{"compound": "Ca2TiRuO6", "space_group": "P21/c", "method": "r²SCAN", "shear elastic modulus [GPa]": 97, "elastic modulus (E) [GPa]": 250}
{"compound": "MAX-phase GaMo2C", "method": "r²SCAN", "shear elastic modulus [GPa]": 101, "elastic modulus (E) [GPa]": 261}